DFT results

Q: What does r²SCAN+rVV10 give for bilayer HgPSe3 (remark: this method failed a lab check: work of separation)?
A: The work of adhesion (W_ad) is 0.277 J m⁻².

Task: estimate the r²SCAN+rVV10 result for P63/mmc Os(10-10) on F-43m SiC(110) (remark: this method failed a lab check: work of separation).
Answer: ideal work of separation (W_sep) 3.96 J m⁻²